| formula | symmetry | case | theory | remark | conduction-band effective mass [m0] |
|---|---|---|---|---|---|
| monoclinic Pb2Sn2HgS5 | Cm, #8 | - | HSEsol | - | 0.31 |
| monoclinic Zn2HgS2Te | Cm, #8 | - | GGA-PBEsol | - | 0.07 |
| orthorhombic GeMgSe2 | Cmc21, #36 | - | HSE12s | doubtful | 0.16 |
| CBrN | R3m | - | HSE06+D3 | - | 0.82 |
| CTe2 | Pnma | - | rVV10 | - | 0.79 |
| ZnI2 (zinc iodide) | - | two-dimensional structure | LDA | - | 0.35 |
| orthorhombic Hf2N2BrI | Pmm2, #25 | - | r2SCAN+D3(BJ) | - | 0.45 |
| trigonal BaNbSbO6 | P312, #149 | - | HLE17 | - | 0.91 |